Calculated properties

With the study of adsorption in HSE06+D4 (starting from r2SCAN's structures), we obtain for the tetragonal Ti$_8$N$_5$(001) surface (P$\bar{4}$m2) an energy change on oxygen adsorption using the HSE06 hybrid functional with Grimme's D4 dispersion of -3.19 eV.

With the study of adsorption in HSE06+D4 (starting from r2SCAN's structures), we obtain for the orthorhombic Ti$_3$N$_2$(001) surface (Immm) an energy change on oxygen adsorption using the HSE06 hybrid functional with Grimme's D4 dispersion of -3.13 eV.

Calculations on the tetragonal Sc$_3$MgAg$_4$(110) surface (P4/mmm) with the study of adsorption in HSE06+D4 (starting from r2SCAN's structures) yield an energy change on oxygen adsorption using the HSE06 hybrid functional with Grimme's D4 dispersion of -2.922 eV.

Calculations on the (100) surface of In3AlSb4 (P-43m) with the study of adsorption in HSE06+D4 (starting from r2SCAN+rVV10's structures) yield an energy change on oxygen adsorption using the HSE06 hybrid functional with Grimme's D4 dispersion of 0.24 eV.

With the study of adsorption in HSE06+D4 (starting from r2SCAN+rVV10's structures), we obtain for the orthorhombic In$_4$AsP$_3$(010) surface (Amm2) an energy change on oxygen adsorption using the HSE06 hybrid functional with Grimme's D4 dispersion of 0.89 eV.

With the study of adsorption in HSE06+D4 (starting from r2SCAN's structures), we obtain for the (100) surface of rock-salt HfN (Fm-3m) an energy change on oxygen adsorption using the HSE06 hybrid functional with Grimme's D4 dispersion of -1.34 eV.

Calculations on the (20-1) surface of Sc3PtGe3 (C2/m) with the study of adsorption in HSE06+D4 (starting from r2SCAN's structures) yield an energy change on oxygen adsorption using the HSE06 hybrid functional with Grimme's D4 dispersion of -1.31 eV.

Calculations on the orthorhombic La$_3$Ga$_4$(001) surface (Immm) with the study of adsorption in HSE06+D4 (starting from r2SCAN's structures) yield an energy change on oxygen adsorption using the HSE06 hybrid functional with Grimme's D4 dispersion of -1.67 eV.

Calculations on the (010) surface of Li2FeGaO4 (Pc) with the study of adsorption in HSE06+D4 (starting from r2SCAN's structures) yield an energy change on oxygen adsorption using the HSE06 hybrid functional with Grimme's D4 dispersion of 3.66 eV.

With the study of adsorption in HSE06+D4 (starting from r2SCAN+rVV10's structures), we obtain for the tetragonal Y$_{10}$S$_{19}$(001) surface (P4$_2$/n) an energy change on oxygen adsorption using the HSE06 hybrid functional with Grimme's D4 dispersion of 0.98 eV, an energy change on sulfur adsorption using the HSE06 hybrid functional with Grimme's D4 dispersion of 0.07 eV and a HSE06+D4 adsorption energy difference (O minus S) of 0.905 eV.